Formula, Functional, Remark, Ledge-diffusion hop rate per path along the step bottom at 25 °C [s⁻¹], Ledge-diffusion hop rate per path along the step bottom at 100 °C [s⁻¹], Ledge-diffusion hop rate per path along the step bottom at 250 °C [s⁻¹], Ledge-diffusion hop rate per path along the step bottom at 400 °C [s⁻¹]
"Co/Ag(111) (single adatom, B step, triangular microfacet)", transition-state theory on r2SCAN+rVV10, this method missed its lab check on barriers, 3.5e+06, 5.1e+07, 1.1e+09, 6.1e+09
"Zr/Al(111) (single adatom, B step, triangular microfacet)", transition-state theory on r2SCAN+rVV10, "this method missed its lab check on barriers; the adatom is metastable, as it's lower once it enters or rearranges the surface; the prefactor is assumed, and may be tenfold off", 1.1e+09, 5.1e+09, 2.8e+10, 7.3e+10